Formula; Case; Theory; Remark; Result
one B atom filling a monovacancy 4.2 Å beneath the Ru(0001) surface; -; rev-vdW-DF2; -; "h_B above the clean-surface top atomic plane -4.46 Å; B offset from the lattice site 0.68 Å; distance from the boron atom to its nearest ruthenium neighbor 2.23 Å; net Bader charge of B -0.11 e; maximum host-atom displacement Δr_max 0.09 Å"
atomic B on the Co/Si-terminated CoSi(100) surface; 1.3 B atoms/nm², most stable site; rev-vdW-DF2; run without spin, though it may be magnetic; "h_B above the clean-surface top atomic plane 0.50 Å; distance from the boron atom to its nearest silicon neighbor 1.91 Å; distance from the boron atom to its nearest cobalt neighbor 2.01 Å; net Bader charge of B -1.09 e"
surface-bound atomic boron on copper (111); boron coverage of 2.0 nm⁻², most stable position; rev-vdW-DF2; -; "h_B above the clean-surface top atomic plane 1.22 Å; distance from the boron atom to its nearest copper neighbor 1.94 Å; net Bader charge of B -0.01 e"
B in place of one Si atom 0.3 Å below the Si-terminated C49-TiSi2(021) surface; axes a < c < b, B relaxes off the site; rev-vdW-DF2; the real surface would probably be partly covered by its own adatoms; "h_B above the clean-surface top atomic plane -1.12 Å; B offset from the lattice site 0.89 Å; distance from the boron atom to its nearest silicon neighbor 2.08 Å; distance from the boron atom to its nearest titanium neighbor 2.38 Å; net Bader charge of B -1.15 e; maximum host-atom displacement Δr_max 0.10 Å"
B-substituted Al3Ta(110) (Al-terminated, one Al → B, site depth 4.0 Å); -; rev-vdW-DF2; -; "h_B above the clean-surface top atomic plane -4.02 Å; B offset from the lattice site 0.05 Å; distance from the boron atom to its nearest tantalum neighbor 2.46 Å; distance from the boron atom to its nearest aluminum neighbor 2.86 Å; net Bader charge of B -1.00 e; maximum host-atom displacement Δr_max 0.30 Å"
transition state for diffusion of B into the Ru/Si-terminated CsCl-type RuSi(110) surface; 1.4 B/nm², most stable surface site ↔ most stable subsurface site within the top 2.15 Å; rev-vdW-DF2; -; "h_B above the clean-surface top atomic plane -0.07 Å; distance from the boron atom to its nearest silicon neighbor 2.03 Å; distance from the boron atom to its nearest ruthenium neighbor 2.03 Å; net Bader charge of B -0.54 e"
B in place of one Co atom 0.7 Å below the Si-terminated CoSi2(111) surface; -; rev-vdW-DF2; -; "h_B above the clean-surface top atomic plane -0.67 Å; B offset from the lattice site 0.02 Å; distance from the boron atom to its nearest silicon neighbor 2.27 Å; net Bader charge of B -1.21 e; maximum host-atom displacement Δr_max 0.06 Å"
Si-terminated (112) slab of tetragonal MoSi2 with B substituted at one Si site 0.5 Å below the surface; -; rev-vdW-DF2; -; "h_B above the clean-surface top atomic plane -0.71 Å; B offset from the lattice site 0.41 Å; distance from the boron atom to its nearest silicon neighbor 2.13 Å; distance from the boron atom to its nearest molybdenum neighbor 2.35 Å; net Bader charge of B -0.99 e; maximum host-atom displacement Δr_max 1.02 Å"
transition state for diffusion of B into the ferromagnetic Co(0001) surface; 2.1 boron atoms nm⁻², on the path linking the energetically preferred shallow (≤ 2.15 Å) and deeper (2.15–4.3 Å) subsurface positions; rev-vdW-DF2; -; "h_B above the clean-surface top atomic plane -1.92 Å; distance from the boron atom to its nearest cobalt neighbor 1.76 Å; net Bader charge of B 0.27 e; change in the slab's magnetic moment -2.4 μB"
subsurface interstitial B under the Rh(111) surface; 1.8 B atoms/nm², most stable site up to 2.15 Å deep; rev-vdW-DF2; -; "h_B above the clean-surface top atomic plane -0.89 Å; distance from the boron atom to its nearest rhodium neighbor 2.02 Å; net Bader charge of B 0.35 e"